First-principles data

According to PBEsol, Si: the Si(001) surface with 1 B, 2 Cl and 2 H added, structure dbf428 has an energy change from the start of 0.21 eV.